Compound	Symmetry	System	Method	Remark	Result
3C-carborundum	F-43m	Mo_{Si} defect, 3C polytype, charge +1, spin 1/2, about D2d symmetry, nucleus: Si with 4 C at 1.87 to 1.90 Å, 3.13 Å from the atom with the most spin, mean of 8 alike	HSE06	-	Voronoi atomic spin population ρ 0.015 electrons; s-orbital spin population in the atom's PAW sphere 0.004 electrons; PAW-sphere p spin population of the atom 0.008 electrons; atomic d spin population ρ_d (PAW sphere) 0.001 electrons
monoclinic hafnium dioxide	-	nearest-neighbor Si_{Hf}–Ca_{Hf} pair, charge -1, spin 1/2, about C1 symmetry, nucleus: Hf with 7 O at 2.02 to 2.33 Å, 3.54 Å from the atom with the most spin	PBEsol on HSE06 geometries	this charge is never the stable one	Voronoi atomic spin population ρ 0.001 electrons